- baddeleyite-type hafnia, substitutional Li impurity at the Hf site, charge -3, atom: Hf with 7 O at 1.97 to 2.33 Å, 3.0 Å from the defect: r2SCAN meta-GGA Hf Bader charge q (ground state) 2.62 e, change in Hf Bader charge relative to the perfect crystal -0.03 e